First-principles data

With DFT (r2SCAN), we obtain for Y₂NiSn₃ (Cm) a reflectance (450 nm) of 52 %, a reflectance (550 nm) of 54 %, a reflectance (633 nm) of 55 % and a reflectance (650 nm) of 54 %. With r2SCAN+rVV10, we obtain for Sr2GaBiSb (Pmmn) a reflectance (450 nm) of 36 %, a reflectance (550 nm) of 39 %, a reflectance (633 nm) of 41 % and a reflectance (650 nm) of 41 %. Calculations on La₃P₂S (Immm) with r2SCAN+rVV10 yield a reflectance (450 nm) of 27 %, a reflectance (550 nm) of 28 %, a reflectance (633 nm) of 26 % and a reflectance (650 nm) of 24 %. With DFT (r2SCAN), we obtain for Sr2MgGa4Al3 (P-4m2) a reflectance (450 nm) of 59 %, a reflectance (550 nm) of 61 %, a reflectance (633 nm) of 54 % and a reflectance (650 nm) of 52 %. Calculations on AgGa₄Al₃ (C2/m) with DFT (r2SCAN) yield a reflectance (450 nm) of 87 %, a reflectance (550 nm) of 86 %, a reflectance (633 nm) of 86 % and a reflectance (650 nm) of 86 %. Calculations on Cu₃Au₃Al₂ (Pmmm) with DFT (r2SCAN) yield a reflectance (450 nm) of 53 %, a reflectance (550 nm) of 55 %, a reflectance (633 nm) of 63 % and a reflectance (650 nm) of 66 %. Calculations on Sc₄Ni₂PdCu (R-3m) with DFT (r2SCAN) yield a reflectance (450 nm) of 33 %, a reflectance (550 nm) of 40 %, a reflectance (633 nm) of 42 % and a reflectance (650 nm) of 46 %. Calculations on TiRhPtSn (I-4m2) with DFT (r2SCAN) yield a reflectance (450 nm) of 51 %, a reflectance (550 nm) of 54 %, a reflectance (633 nm) of 50 % and a reflectance (650 nm) of 49 %. With r2SCAN+rVV10, we obtain for Cs₃Y₂ThS₆ (C2/m) a reflectance (450 nm) of 15 %, a reflectance (550 nm) of 12 %, a reflectance (633 nm) of 10 % and a reflectance (650 nm) of 9 %. Calculations on BaPt₂GeSi (P4/nmm) with DFT (r2SCAN) yield a reflectance (450 nm) of 51 %, a reflectance (550 nm) of 61 %, a reflectance (633 nm) of 60 % and a reflectance (650 nm) of 61 %. Calculations on Sr₃MgZn (Cmcm) with DFT (r2SCAN) yield a reflectance (450 nm) of 52 %, a reflectance (550 nm) of 53 %, a reflectance (633 nm) of 66 % and a reflectance (650 nm) of 69 %. Calculations on Y₂NiZn₃ (Pmm2) with DFT (r2SCAN) yield a reflectance (450 nm) of 57 %, a reflectance (550 nm) of 60 %, a reflectance (633 nm) of 67 % and a reflectance (650 nm) of 68 %. With DFT (r2SCAN), we obtain for NbP (I4₁md) a reflectance (450 nm) of 46 %, a reflectance (550 nm) of 50 %, a reflectance (633 nm) of 51 % and a reflectance (650 nm) of 51 %. Calculations on Ta₂Nb₃Ru (Cmmm) with DFT (r2SCAN) yield a reflectance (450 nm) of 58 %, a reflectance (550 nm) of 61 %, a reflectance (633 nm) of 63 % and a reflectance (650 nm) of 63 %. With DFT (r2SCAN), we obtain for BaPtZnGe2 (I-4m2) a reflectance (450 nm) of 51 %, a reflectance (550 nm) of 54 %, a reflectance (633 nm) of 52 % and a reflectance (650 nm) of 51 %. Calculations on Zr5Sb3Se (P63/mcm) with DFT (r2SCAN) yield a reflectance (450 nm) of 41 %, a reflectance (550 nm) of 47 %, a reflectance (633 nm) of 56 % and a reflectance (650 nm) of 58 %. Calculations on Ti₆OS₂ (C2/m) with DFT (r2SCAN) yield a reflectance (450 nm) of 56 %, a reflectance (550 nm) of 57 %, a reflectance (633 nm) of 57 % and a reflectance (650 nm) of 57 %. Calculations on TbNi₂Sb₂ (P4/nmm) with DFT (r2SCAN) yield a reflectance (450 nm) of 47 %, a reflectance (550 nm) of 51 %, a reflectance (633 nm) of 52 % and a reflectance (650 nm) of 52 %. Calculations on ordered Hf₀.₅Zr₀.₅CuGa (P-6m2) with DFT (r2SCAN) yield a reflectance (450 nm) of 44 %, a reflectance (550 nm) of 49 %, a reflectance (633 nm) of 53 % and a reflectance (650 nm) of 54 %. With DFT (r2SCAN), we obtain for Pd2Se3 (R-3c) a reflectance (450 nm) of 63 %, a reflectance (550 nm) of 60 %, a reflectance (633 nm) of 56 % and a reflectance (650 nm) of 55 %. Calculations on La₂Pd₄CuGe₃ (P-4m2) with DFT (r2SCAN) yield a reflectance (450 nm) of 45 %, a reflectance (550 nm) of 45 %, a reflectance (633 nm) of 50 % and a reflectance (650 nm) of 51 %. With r2SCAN+rVV10, we obtain for YInPo₂ (R-3m) a reflectance (450 nm) of 51 %, a reflectance (550 nm) of 46 %, a reflectance (633 nm) of 42 % and a reflectance (650 nm) of 41 %. Calculations on ScVP (P4/nmm) with DFT (r2SCAN) yield a reflectance (450 nm) of 44 %, a reflectance (550 nm) of 50 %, a reflectance (633 nm) of 53 % and a reflectance (650 nm) of 54 %. Calculations on Ti₄PdZn (P4/mmm) with DFT (r2SCAN) yield a reflectance (450 nm) of 54 %, a reflectance (550 nm) of 61 %, a reflectance (633 nm) of 59 % and a reflectance (650 nm) of 59 %.